Simulation summary

Compound  Case  Method  Remark  out-of-plane IR intensity per cell [km/mol]
a-SiO2 terminated by OH at an areal density of 4.1 nm⁻²  band of the symmetric C-H stretch of CH3 bonded to C (one mode per cell) at the reacting site after the step O-H* + O-Si(nPr)Cl2* → (O)2Si(nPr)Cl* + HCl (earlier: Si(nPr)Cl3 binds at O-H and loses Cl as HCl), cell area 1.5 nm²  PBEsol  not checked against measurements; one small patch, and a learned potential made the glass; the product may have lower forms  6.0